First-principles data

We ran DFT-r2SCAN on SiGe (F-43m) with Pb on 1.56% of the Ge sites (3.7×10²⁰ cm⁻³) (ordered alloy, periodic array of neutral dopants, at the undoped r2SCAN lattice, no spin-orbit coupling) (remark: the same calculation in HSE06 missed its lab check) and found that its theoretical doping-induced band gap change between the host-like band edges is -0.027 eV.